When orthorhombic Na2Ti5O10 (Cmcm) is calculated with DFT-r2SCAN, the mass density is 3.43 g/cm3, the formation energy ΔE_cp relative to the most competing phases is 61 meV/atom, the cohesive energy E_c is 6.20 eV atom⁻¹ and the N(E_F) is 0.23 per eV per atom.
When rhombohedral V9Hg2B16 (R-3m) (no spin) is calculated with DFT-r2SCAN, the mass density is 7.10 g/cm3, the cohesive energy E_c is 5.94 eV atom⁻¹ and the N(E_F) is 0.443 per eV per atom.
We ran DFT-r2SCAN on tetragonal Rb2CaInOF5 (I4mm) and found that its mass density is 4.32 g/cm3, its formation energy ΔE_cp relative to the most competing phases is 94 meV/atom and its cohesive energy E_c is 4.39 eV atom⁻¹.
When orthorhombic CoPt4Ga2 (Ibam) is calculated with DFT-r2SCAN, the mass density is 15.72 g/cm3, the formation energy ΔE_cp relative to the most competing phases is 103 meV/atom, the cohesive energy E_c is 5.13 eV atom⁻¹ and the N(E_F) is 0.39 per eV per atom.
When monoclinic Cu2FeGaO4 (P2/m) is calculated with DFT-r2SCAN, the mass density is 5.91 g/cm3, the formation energy ΔE_cp relative to the most competing phases is 25 meV/atom and the cohesive energy E_c is 4.69 eV atom⁻¹.
When trigonal Ti13Se12S14 (P-3m1) is calculated with DFT (LDA), the mass density is 4.70 g/cm3, the formation energy ΔE_cp relative to the most competing phases is 35 meV/atom and the N(E_F) is 0.38 per eV per atom.
When rhombohedral CuTaO3 (R-3c) is calculated with DFT-r2SCAN, the mass density is 8.83 g/cm3, the formation energy ΔE_cp relative to the most competing phases is 84 meV/atom and the cohesive energy E_c is 6.31 eV atom⁻¹.
When Li17Th2Bi5Te5 (P3m1) is calculated with r²SCAN+rVV10, the mass density is 5.24 g/cm3, the formation energy ΔE_cp relative to the most competing phases is 69 meV/atom and the cohesive energy E_c is 3.13 eV atom⁻¹.
When Cs2Sb2TeS3 (P-1) is calculated with r²SCAN+rVV10, the mass density is 4.43 g/cm3, the formation energy ΔE_cp relative to the most competing phases is 16 meV/atom and the cohesive energy E_c is 3.18 eV atom⁻¹.
We ran DFT-HSE06 on Ca3AlV12O32 (P1) and found that its mass density is 3.29 g/cm3 and its formation energy ΔE_cp relative to the most competing phases is 52 meV/atom.
When tetragonal Hf3GeO8 (I-42m) is calculated with DFT-r2SCAN, the mass density is 9.43 g/cm3, the formation energy ΔE_cp relative to the most competing phases is 12 meV/atom and the cohesive energy E_c is 7.11 eV atom⁻¹.
When cubic Ba4Zr3TeO12 (Im-3m) is calculated with DFT-r2SCAN, the mass density is 6.25 g/cm3 and the cohesive energy E_c is 6.21 eV atom⁻¹.